r2SCAN meta-GGA predicts that Al3 Cu7 La2 in P2/m has an absorption of a small sphere in water (400 to 700 nm) of 21 μm²/μm³ and an absorption of a small sphere in water (700 to 1350 nm) of 4.9 μm²/μm³.
r2SCAN meta-GGA predicts that Ir1 Mg5 Rh2 in I4/mmm has an absorption of a small sphere in water (400 to 700 nm) of 24 μm²/μm³ and an absorption of a small sphere in water (700 to 1350 nm) of 5.0 μm²/μm³.
r2SCAN meta-GGA gives C1 V3 Zn2 in P4132 an absorption of a small sphere in water (400 to 700 nm) of 14 μm²/μm³ and an absorption of a small sphere in water (700 to 1350 nm) of 4.1 μm²/μm³.
r2SCAN meta-GGA predicts that CaRh2PdC in P4/mmm has an absorption of a small sphere in water (400 to 700 nm) of 17 μm²/μm³ and an absorption of a small sphere in water (700 to 1350 nm) of 4.4 μm²/μm³.
r2SCAN meta-GGA predicts that Ni1 Sb2 Y2 in P63/mmc has an absorption of a small sphere in water (400 to 700 nm) of 14 μm²/μm³ and an absorption of a small sphere in water (700 to 1350 nm) of 5.6 μm²/μm³.
r2SCAN meta-GGA predicts that Er2 Si4 Ti3 in P41212 has an absorption of a small sphere in water (400 to 700 nm) of 15 μm²/μm³ and an absorption of a small sphere in water (700 to 1350 nm) of 6.3 μm²/μm³.
r2SCAN meta-GGA predicts that HfRhPtIn in F-43m has an absorption of a small sphere in water (400 to 700 nm) of 15 μm²/μm³ and an absorption of a small sphere in water (700 to 1350 nm) of 8.4 μm²/μm³.
r2SCAN meta-GGA predicts that La2 Ni4 Sn3 Zn1 in P-4m2 has an absorption of a small sphere in water (400 to 700 nm) of 22 μm²/μm³ and an absorption of a small sphere in water (700 to 1350 nm) of 7.2 μm²/μm³.
r2SCAN meta-GGA gives Ba6 Ga1 Zn5 in Cmmm an absorption of a small sphere in water (400 to 700 nm) of 36 μm²/μm³ and an absorption of a small sphere in water (700 to 1350 nm) of 7.5 μm²/μm³.
r2SCAN meta-GGA gives In4 Mg4 Sn5 in I4/m an absorption of a small sphere in water (400 to 700 nm) of 5.3 μm²/μm³ and an absorption of a small sphere in water (700 to 1350 nm) of 1.3 μm²/μm³.
r2SCAN meta-GGA gives B1 Ir2 in Fdd2 an absorption of a small sphere in water (400 to 700 nm) of 13 μm²/μm³ and an absorption of a small sphere in water (700 to 1350 nm) of 4.2 μm²/μm³.
r²SCAN+rVV10 predicts that Au3 Mg1 Sb4 Sr2 in P-4m2 has an absorption of a small sphere in water (400 to 700 nm) of 12 μm²/μm³ and an absorption of a small sphere in water (700 to 1350 nm) of 8.3 μm²/μm³.
r2SCAN meta-GGA gives Co3 Fe5 in P4/mmm an absorption of a small sphere in water (400 to 700 nm) of 14 μm²/μm³ and an absorption of a small sphere in water (700 to 1350 nm) of 6.0 μm²/μm³.
r2SCAN meta-GGA predicts that Pt3 Sr7 in Pnma has an absorption of a small sphere in water (400 to 700 nm) of 38 μm²/μm³ and an absorption of a small sphere in water (700 to 1350 nm) of 7.2 μm²/μm³.
r2SCAN meta-GGA predicts that Rh2 Sm3 in R-3 has an absorption of a small sphere in water (400 to 700 nm) of 12 μm²/μm³ and an absorption of a small sphere in water (700 to 1350 nm) of 4.7 μm²/μm³.
r2SCAN meta-GGA predicts that Bi1 In8 in I4/mmm has an absorption of a small sphere in water (400 to 700 nm) of 4.6 μm²/μm³ and an absorption of a small sphere in water (700 to 1350 nm) of 1.1 μm²/μm³.